Simulation summary

When NaCuHf2Se5 (Cmcm) is calculated with hybrid DFT (HSE06), the calculated Eg (direct) is 1.26 eV.